Simulation summary

Formula  Space group  Functional  Remark  Mean electronic relative permittivity  Long-wavelength refractive index (mean over directions)
Ga1 O3 P1 Sr3  P63/mmc, no. 194  r2SCAN+D4  doubtful  5.065  2.251
Ba1 Hf1 N2  P4/nmm, no. 129  GGA-PBEsol  doubtful  7.564  2.750
As2 Ba3 In2 P2  C2, no. 5  GGA-PBEsol  doubtful  10.77  3.281
Cl2 Ga1 I3 Na4  Cm, no. 8  r²SCAN  -  3.420  1.849